Calculated properties

We ran DFT (r2SCAN) on Zr3SbN (Cmcm) and found that its modulus of rigidity (G) is 72 GPa and its Young's modulus of elasticity is 186 GPa.
When Ag16RhSn7Se16S8 (Pm) is calculated with r2SCAN+rVV10, the modulus of rigidity (G) is 11 GPa and the Young's modulus of elasticity is 31 GPa.
When Y3SbTe2 (C2/m) is calculated with DFT-PBEsol, the modulus of rigidity (G) is 32 GPa and the Young's modulus of elasticity is 84 GPa.
When potassium molybdenum selenide (K2Mo9Se9) (P6_3/m) is calculated with DFT (r2SCAN), the modulus of rigidity (G) is 16 GPa and the Young's modulus of elasticity is 39 GPa.
When ZrNbPd6 intermetallic (P4/mmm) is calculated with DFT (r2SCAN), the modulus of rigidity (G) is 77 GPa and the Young's modulus of elasticity is 204 GPa.
We ran DFT-PBEsol on manganese beryllium silicide (MnBe2Si) (R3m) and found that its modulus of rigidity (G) is 103 GPa and its Young's modulus of elasticity is 252 GPa.
When NbPd15B8 (Cm) is calculated with DFT (r2SCAN), the modulus of rigidity (G) is 42 GPa and the Young's modulus of elasticity is 118 GPa.
When K2Ca2Si2O7 (P-31m) is calculated with r2SCAN+rVV10, the modulus of rigidity (G) is 55 GPa and the Young's modulus of elasticity is 140 GPa.